formula & symmetry & system & method & result & experiment \\
\hline
half-Heusler MnPtSn & F-43m & at 12 GPa & MACE-MPA-0 (machine-learned potential) & lowest optical phonon at the zone centre (negative if imaginary) 178.4 cm⁻¹ & - \\
Al2In3N6Sc & P31m & - & PET-MAD-S 1.6 (machine-learned potential) & lowest optical phonon at the zone centre (negative if imaginary) 134.2 cm⁻¹ & - \\
Mo2SSe3 & - & free-standing 2D crystal, uniaxially strained by +4% along a shortest lattice vector, transverse dimensions unchanged & Stillinger-Weber (force field) & lowest optical phonon at the zone centre (negative if imaginary) 123.9 cm⁻¹ & - \\
CdPb2S3 & P-3m1 & - & MACE-MPA-0 (machine-learned potential) & lowest optical phonon at the zone centre (negative if imaginary) 40.60 cm⁻¹ & - \\
Sc2O3 & R-3c & - & PBEsol & lowest optical phonon at the zone centre (negative if imaginary) 205.4 cm⁻¹; mean electronic relative permittivity 4.827; long-wavelength refractive index (mean over directions) 2.197; birefringence (extraordinary less ordinary index) -0.083 & Sc2O3 (Ia-3): electronic permittivity 4 (square of refractive index); Sc2O3 (phase not stated): refractive index 1.994 (at 589 nm, only one index listed) \\
B6InSb7 & R3m & - & PET-OMat-S (machine-learned potential) & lowest optical phonon at the zone centre (negative if imaginary) 22.51 cm⁻¹ & - \\
Mo2S3Se & P3m1 & [1-100] axis strained uniaxially by +3% & PBE+D3(BJ) & lowest optical phonon at the zone centre (negative if imaginary) 32.15 cm⁻¹ & - \\
AlGaNP & P3m1 & - & PBEsol & lowest optical phonon at the zone centre (negative if imaginary) 119.8 cm⁻¹ & - \\
HfS4Ti & Cmmm & - & PBE & lowest optical phonon at the zone centre (negative if imaginary) -62.92 cm⁻¹ & - \\
Cr2In & I4/mmm & - & PBEsol & lowest optical phonon at the zone centre (negative if imaginary) 164.6 cm⁻¹ & - \\
PtS2Se2Zr & P3m1 & - & r2SCAN+D3(BJ) & lowest optical phonon at the zone centre (negative if imaginary) 29.40 cm⁻¹ & - \\
cubic gallium monoarsenide & - & -1% (001) biaxial strain & bond-order (force field) & lowest optical phonon at the zone centre (negative if imaginary) 308.4 cm⁻¹ & - \\
InN3Sc2 & P-3m1 & - & PBE & lowest optical phonon at the zone centre (negative if imaginary) 112.2 cm⁻¹; mean electronic relative permittivity 9.552 & - \\
C2SiZr & P63mc & - & MACE-MPA-0 (machine-learned potential) & lowest optical phonon at the zone centre (negative if imaginary) -55.17 cm⁻¹ & - \\
AgLiCl2 & R-3m & +1% uniaxial strain along [0001] & PBE+D3 & lowest optical phonon at the zone centre (negative if imaginary) 69.60 cm⁻¹ & - \\
MoNb & Cmmm & under 4 GPa & MACE-MPA-0 (machine-learned potential) & lowest optical phonon at the zone centre (negative if imaginary) 181.2 cm⁻¹ & - \\
Al2IrPt & P4/mmm & +3% (001) biaxial strain & PBE & lowest optical phonon at the zone centre (negative if imaginary) 55.16 cm⁻¹ & - \\
Hf2Ge2PI & P4mm & - & PET-OMat-S (machine-learned potential) & lowest optical phonon at the zone centre (negative if imaginary) 72.72 cm⁻¹ & - \\
Sr3SnTi2O9 & P4/mmm & - & rigid-ion Morse (force field) & lowest optical phonon at the zone centre (negative if imaginary) 95.87 cm⁻¹ & - \\
CaFCl & F-43m & - & LDA & lowest optical phonon at the zone centre (negative if imaginary) 136.2 cm⁻¹ & - \\
F4SrZn & Cmc21 & - & PET-MAD-S 1.6 (machine-learned potential) & lowest optical phonon at the zone centre (negative if imaginary) 63.81 cm⁻¹ & - \\
γ-TiH & P42/mmc & +1.2% biaxial strain in the (001) plane & r2SCAN & lowest optical phonon at the zone centre (negative if imaginary) 203.7 cm⁻¹ & - \\
LiNaTe2 & P63/mmc & under 1.5 GPa & PBEsol & lowest optical phonon at the zone centre (negative if imaginary) -32.74 cm⁻¹ & - \\
cesium chlorostannate & Fm-3m & under 1 GPa & PBEsol & lowest optical phonon at the zone centre (negative if imaginary) 53.70 cm⁻¹ & - \\